DFT results

* Li8O6Pt [R-3], at T = 300 K: r2SCAN meta-GGA κph 5.2 W m⁻¹ K⁻¹, κ_lat without phonon-isotope scattering 5.2 W m⁻¹ K⁻¹, polycrystalline lattice thermal conductivity (100 nm grain size) 4.0 W m⁻¹ K⁻¹, phonon thermal diffusivity Dph 1.5 mm²/s, volumetric heat capacity at constant volume 3.51 MJ/(m³ K), heat-capacity-weighted mean anharmonic linewidth relative to frequency (%) 4.1